DFT results

r²SCAN gives an In atom (bonded to 6 O; 3.64 Å from the defect) at an O vacancy holding two H (charge +2; as one H on metal and a hydroxyl; the missing O was bonded to 3 In and 1 Ga; nearest metals In at 2.0 Å, In at 2.2 Å, Ga at 2.4 Å, In at 2.8 Å and In at 3.8 Å) in amorphous In-Ga oxide (In:Ga = 1:1) (remark: not checked against measurements; a learned potential made the glass; without the cell's charged background, about 0.2 eV higher per unit of positive charge; with the core hole its sign may differ) an In 1s binding energy shift without final-state effects, relative to the In average in the defect-free film of 0.57 eV and an initial-state contribution to the In 1s binding energy shift, referenced to the same atom with no defect present of 0.36 eV. r²SCAN gives an In atom (bonded to 6 O; 3.91 Å from the defect) at interstitial H (charge +1; as a hydroxyl; nearest metals Zn at 2.2 Å, In at 2.6 Å, In at 2.7 Å, In at 2.7 Å and In at 2.9 Å) in amorphous oxide of In and Zn in the atomic ratio 1:1 (remark: not checked against measurements; a learned potential made the glass; without the cell's charged background, about 0.2 eV higher per unit of positive charge; with the core hole its sign may differ) an In 1s binding energy shift without final-state effects, relative to the In average in the defect-free film of 0.18 eV and an initial-state contribution to the In 1s binding energy shift, referenced to the same atom with no defect present of 0.08 eV. r²SCAN predicts that an In atom (with a share of the trapped electrons; neighbours O at 2.05, 2.18, 2.50 and 2.50 Å; nearest metal In at 2.72 Å; 1.36 Å from the defect) at an O vacancy holding one H (charge -1; as H on metal; the missing O was bonded to 2 In and 2 Zn; nearest metals In at 1.4 Å, In at 2.3 Å, Zn at 2.4 Å, Zn at 3.1 Å and Zn at 3.1 Å) in amorphous In-Ga-Zn oxide (In:Ga:Zn = 2:1:3) (remark: not checked against measurements; a learned potential made the glass; it may ionize in a larger cell; metals trap two of the electrons, and in HSE06 such forms are almost never as stable as charge +1; without the cell's charged background, about 0.2 eV higher per unit of positive charge; with the core hole its sign may differ) has an In 1s binding energy shift without final-state effects, relative to the In average in the defect-free film of 0.15 eV and an initial-state contribution to the In 1s binding energy shift, referenced to the same atom with no defect present of 0.51 eV. r²SCAN gives an In atom (bonded to 5 O; to 6 O without the defect; 2.02 Å from the defect) at an O vacancy (charge +2; the missing O was bonded to 1 In, 2 Ga and 1 Zn; nearest metals In at 2.0 Å, Ga at 2.0 Å, Zn at 2.2 Å, Ga at 2.4 Å and Ga at 3.4 Å) in amorphous InGaZnO_x (In/Ga/Zn molar ratio 2/3/1) (remark: not checked against measurements; a learned potential made the glass; includes a lasting rearrangement of the glass; without the cell's charged background, about 0.2 eV higher per unit of positive charge; with the core hole its sign may differ) an In 1s binding energy shift without final-state effects, relative to the In average in the defect-free film of 0.45 eV and an initial-state contribution to the In 1s binding energy shift, referenced to the same atom with no defect present of 0.46 eV. r²SCAN predicts that an In atom (neighbours O at 2.14, 2.15, 2.15, 2.32 and 2.55 Å; H at 1.74 Å; nearest metal Ga at 3.24 Å; 1.74 Å from the defect) at interstitial H (charge -1; as H on metal; nearest metals In at 1.7 Å, In at 2.7 Å, In at 2.9 Å, In at 3.3 Å and In at 3.4 Å) in amorphous oxide of In and Ga in the atomic ratio 2:1 (remark: not checked against measurements; a learned potential made the glass; usually not the lowest form at this charge; includes a lasting rearrangement of the glass; without the cell's charged background, about 0.2 eV higher per unit of positive charge; with the core hole its sign may differ) has an In 1s binding energy shift without final-state effects, relative to the In average in the defect-free film of -0.10 eV and an initial-state contribution to the In 1s binding energy shift, referenced to the same atom with no defect present of -0.69 eV. r²SCAN predicts that an In atom (bonded to 6 O; 3.72 Å from the defect) at an O vacancy with one H 2.1 Å away (charge -1; as H on metal; the missing O was bonded to 2 In and 1 Ga; the metals nearest to the vacant site are Ga at 1.5 Å, In at 1.7 Å, In at 2.3 Å, Ga at 3.8 Å and In at 3.9 Å) in amorphous InGaZnO_x (In/Ga/Zn molar ratio 2/1/1) (remark: not checked against measurements; a learned potential made the glass; metals trap two of the electrons, and in HSE06 such forms are almost never as stable as charge +1; without the cell's charged background, about 0.2 eV higher per unit of positive charge; with the core hole its sign may differ) has an In 1s binding energy shift without final-state effects, relative to the In average in the defect-free film of 0.06 eV and an initial-state contribution to the In 1s binding energy shift, referenced to the same atom with no defect present of -0.06 eV. r²SCAN gives an In atom (bonded to 6 O; 3.58 Å from the defect) at interstitial H (charge -1; as H on metal; nearest metals Zn at 1.7 Å, Ga at 2.0 Å, Zn at 2.0 Å, Ga at 3.1 Å and Zn at 3.2 Å) in amorphous InGaZnO_x (In/Ga/Zn molar ratio 2/1/2) (remark: not checked against measurements; a learned potential made the glass; usually not the lowest form at this charge; without the cell's charged background, about 0.2 eV higher per unit of positive charge; with the core hole its sign may differ) an In 1s binding energy shift without final-state effects, relative to the In average in the defect-free film of -0.25 eV and an initial-state contribution to the In 1s binding energy shift, referenced to the same atom with no defect present of 0.32 eV. r²SCAN predicts that an In atom (bonded to 6 O; to 5 O without the defect; 3.84 Å from the defect) at an O vacancy holding one H (charge -1; as H on metal; the missing O was bonded to 3 In; nearest metals In at 1.7 Å, In at 2.0 Å, In at 2.3 Å, In at 2.9 Å and Zn at 3.4 Å) in amorphous oxide of In and Zn in the atomic ratio 5:1 (remark: not checked against measurements; a learned potential made the glass; the structure isn't a minimum in HSE06; it may ionize in a larger cell; metals trap two of the electrons, and in HSE06 such forms are almost never as stable as charge +1; without the cell's charged background, about 0.2 eV higher per unit of positive charge; with the core hole its sign may differ) has an In 1s binding energy shift without final-state effects, relative to the In average in the defect-free film of -0.04 eV and an initial-state contribution to the In 1s binding energy shift, referenced to the same atom with no defect present of -0.31 eV. r²SCAN gives an In atom (bonded to 6 O; 2.99 Å from the defect) at interstitial H (charge +1; as a hydroxyl; nearest metals In at 2.6 Å, In at 2.7 Å, In at 2.8 Å, In at 2.9 Å and In at 3.0 Å) in amorphous oxide of In and Zn in the atomic ratio 2:1 (remark: not checked against measurements; a learned potential made the glass; without the cell's charged background, about 0.2 eV higher per unit of positive charge; with the core hole its sign may differ) an In 1s binding energy shift without final-state effects, relative to the In average in the defect-free film of -0.14 eV and an initial-state contribution to the In 1s binding energy shift, referenced to the same atom with no defect present of 0.22 eV. r²SCAN predicts that an In atom (with a share of the trapped electrons; neighbours O at 2.12, 2.23, 2.26, 2.26 and 2.45 Å; nearest metal In at 3.04 Å; 2.0 Å from the defect) at an O vacancy (charge 0; the missing O was bonded to 2 In and 2 Zn; nearest metals In at 1.5 Å, In at 2.0 Å, Zn at 2.5 Å, Zn at 2.9 Å and Zn at 3.0 Å) in amorphous In-Zn oxide (In:Zn = 1:3) (remark: not checked against measurements; a learned potential made the glass; includes a lasting rearrangement of the glass; with the core hole its sign may differ) has an In 1s binding energy shift without final-state effects, relative to the In average in the defect-free film of 0.31 eV and an initial-state contribution to the In 1s binding energy shift, referenced to the same atom with no defect present of 0.21 eV. r²SCAN gives an In atom (bonded to 5 O; 2.55 Å from the defect) at interstitial H (charge +1; as a hydroxyl; nearest metals In at 2.4 Å, In at 2.6 Å, In at 2.6 Å, In at 2.8 Å and In at 2.9 Å) in amorphous In-Ga oxide (In:Ga = 3:1) (remark: not checked against measurements; a learned potential made the glass; without the cell's charged background, about 0.2 eV higher per unit of positive charge; with the core hole its sign may differ) an In 1s binding energy shift without final-state effects, relative to the In average in the defect-free film of 0.33 eV and an initial-state contribution to the In 1s binding energy shift, referenced to the same atom with no defect present of 0.06 eV. r²SCAN predicts that an In atom (bonded to 5 O; 3.36 Å from the defect) at interstitial H (charge +1; as a hydroxyl; nearest metals Ga at 2.4 Å, Zn at 2.5 Å, In at 2.6 Å, In at 3.1 Å and Zn at 3.1 Å) in amorphous InGaZnO₄ generated with a cooling rate of 3 K/ps (remark: not checked against measurements; a learned potential made the glass; without the cell's charged background, about 0.2 eV higher per unit of positive charge; with the core hole its sign may differ) has an In 1s binding energy shift without final-state effects, relative to the In average in the defect-free film of 0.50 eV and an initial-state contribution to the In 1s binding energy shift, referenced to the same atom with no defect present of 0.16 eV. r²SCAN gives an In atom (bonded to 5 O; 2.61 Å from the defect) at an O vacancy holding one H (charge +1; as H on metal; the missing O was bonded to 2 In and 2 Zn; nearest metals In at 1.9 Å, Zn at 2.0 Å, Zn at 2.4 Å, In at 2.6 Å and Ga at 3.5 Å) in amorphous InGaZnO_x (In/Ga/Zn molar ratio 5/1/3) (remark: not checked against measurements; a learned potential made the glass; without the cell's charged background, about 0.2 eV higher per unit of positive charge; with the core hole its sign may differ) an In 1s binding energy shift without final-state effects, relative to the In average in the defect-free film of 0.05 eV and an initial-state contribution to the In 1s binding energy shift, referenced to the same atom with no defect present of -0.34 eV. r²SCAN predicts that an In atom (bonded to 6 O; 3.84 Å from the defect) at interstitial H (charge -1; as a hydroxyl; nearest metals Zn at 2.4 Å, Zn at 2.4 Å, Zn at 2.4 Å, Ga at 2.6 Å and In at 2.7 Å) in amorphous InGaZnO_x (In/Ga/Zn molar ratio 1/3/2) (remark: not checked against measurements; a learned potential made the glass; metals trap two of the electrons, and in HSE06 such forms are almost never as stable as charge +1; includes a lasting rearrangement of the glass; without the cell's charged background, about 0.2 eV higher per unit of positive charge; with the core hole its sign may differ) has an In 1s binding energy shift without final-state effects, relative to the In average in the defect-free film of 0.09 eV and an initial-state contribution to the In 1s binding energy shift, referenced to the same atom with no defect present of -0.18 eV. r²SCAN predicts that an In atom (bonded to 5 O; 3.35 Å from the defect) at an O vacancy (charge +2; the missing O was bonded to 3 In; nearest metals In at 2.1 Å, In at 2.2 Å, In at 2.4 Å, In at 2.8 Å and In at 3.3 Å) in amorphous In2O3 (remark: not checked against measurements; a learned potential made the glass; without the cell's charged background, about 0.2 eV higher per unit of positive charge; with the core hole its sign may differ) has an In 1s binding energy shift without final-state effects, relative to the In average in the defect-free film of 0.08 eV and an initial-state contribution to the In 1s binding energy shift, referenced to the same atom with no defect present of 0.03 eV. r²SCAN predicts that an In atom (bonded to 5 O; 2.82 Å from the defect) at an O vacancy (charge +2; the missing O was bonded to 1 In and 2 Ga; nearest metals Ga at 2.1 Å, Ga at 2.2 Å, In at 2.8 Å, In at 3.4 Å and In at 3.5 Å) in amorphous InGaZnO_x (In/Ga/Zn molar ratio 3/1/1) (remark: not checked against measurements; a learned potential made the glass; without the cell's charged background, about 0.2 eV higher per unit of positive charge; with the core hole its sign may differ) has an In 1s binding energy shift without final-state effects, relative to the In average in the defect-free film of -0.16 eV and an initial-state contribution to the In 1s binding energy shift, referenced to the same atom with no defect present of 0.10 eV.